Calculated properties

Compound, Case, Functional, Remark, Result
(1̄11)-oriented monoclinic HfO₂ after surface hydroxylation (2.3 × 10¹⁴ terminal and 2.3 × 10¹⁴ bridging OH groups/cm²), "surface O atom (bonded to 2 Hf; 0.7 Å below the adsorbate-free surface's top heavy atom) beside the adsorbed product of the step O-H* + (O)2Hf(C5H5)(NMe2)* → (O)3Hf(C5H5)* + HNMe2 (earlier: HfCp(NMe2)3 binds at O-H and loses NMe2 as HNMe2, then the grafted group loses NMe2 as HNMe2 to another O-H), adsorbed at an areal density of 0.76/nm²", r2SCAN ΔSCF on r2SCAN+rVV10 geometries, "its lab check passed, but had no case like this; the product may have lower forms", "EB(O 1s) (adsorbate-free surface E_vac = 0, calibrated to one experimental line) 534.18 eV; O 1s relative binding energy (substrate line set to zero) -1.03 eV; initial-state part of BE(O 1s) − BE(substrate O 1s) -1.07 eV; final-state (screening) contribution to the O 1s binding energy shift from the substrate line 0.04 eV"
"AlN in the flat-layer P6_3/mmc-type hexagonal structure (planarity imposed), cation sites 18.8% occupied by Hf and 6.25% vacant for charge neutrality", "fully relaxed, single Al₃₆Hf₉N₄₈ SQS", r2SCAN, not checked against measurements, relative energy (wurtzite phase = 0) 98.1 meV per formula unit
an isolated pair of neutral Ne and Sn atoms, "lowest electronic state found, positive if the Sn end is positive", scalar-relativistic r2SCAN, -, dipole moment at R = 0.2 Å -1.28 D; dipole moment at R = 0.25 Å -1.99 D; dipole moment at R = 0.3 Å -2.67 D; dipole moment at R = 0.35 Å -3.42 D; dipole moment at R = 0.4 Å -2.27 D; dipole moment at R = 0.45 Å -1.79 D
reaction 1/2 [RhCl3]2(g) + 3/2 H2(g) → Rh(s) + 3 HCl(g), -, rev-vdW-DF2, "this method missed its lab check, putting depositions too far uphill", "reaction energy (electronic) -1.70 eV; free energy of reaction, ΔGr, at 200 °C and a partial pressure of 1 bar for each gas -2.31 eV; free energy of reaction, ΔGr, at 300 °C and a partial pressure of 1 bar for each gas -2.44 eV; free energy of reaction, ΔGr, at 400 °C and a partial pressure of 1 bar for each gas -2.56 eV"
β-Si₃N₄(101̄0) surface with 4.5 NH₂ and 4.5 NH groups per nm², "Cl atom (in Cl3Hf; bonded to Hf; accepting an H bond from N; one of 2 alike) of the adsorbed product of the step N-H* + HfCl4 → N-HfCl3* + HCl, adsorbed at an areal density of 0.76/nm²", r2SCAN ΔSCF on r2SCAN+rVV10 geometries, "its lab check passed, but had no case like this; the product may have lower forms", "EB(Cl 2p3/2) (adsorbate-free surface E_vac = 0, calibrated to one experimental line) 203.00 eV"
amorphous In-Ga-Zn oxide (In:Ga:Zn = 1:1:2), "Zn atom (bonded to 4 O; 2.94 Å from the defect) at interstitial H (charge -1; as H on metal; nearest metals Zn at 1.7 Å, In at 1.9 Å, Zn at 2.3 Å, Zn at 2.9 Å and Ga at 3.1 Å)", LAK on r2SCAN geometries, such values missed their lab check; a learned potential made the glass; usually not the lowest form at this charge; includes a lasting rearrangement of the glass, ⁶⁷Zn quadrupolar coupling constant C_Q 29.0 MHz
gas-phase reaction Fe(C2H4)(CO)4 → Fe(CO)4 + C2H4, -, PBE0-D3(BJ), this method missed its lab check; a ground state's spin is unsure, "bond dissociation enthalpy, ΔH_298 116.4 kJ/mol; entropy of reaction at 298 K and 1 bar 192 J/(mol K)"
"α-Al₂O₃(0001) (hydroxylated, bridging OH: 15.3 nm⁻²)", "band of the bend of CH bonded to two C and Hf (mixed with the C-C stretch of CH bonded to two C and Hf; the 4th highest in wavenumber of 8 such; 3 modes per cell) at the reacting site after the step O-H* + Hf(MeCp)2Me(OMe) → O-Hf(MeCp)2(OMe)* + CH4, in-plane cell area of 1.4 nm²", rev-vdW-DF2, such values missed their lab check in r2SCAN+rVV10; the product may have lower forms, intensity-weighted average harmonic wavenumber 1044 cm⁻¹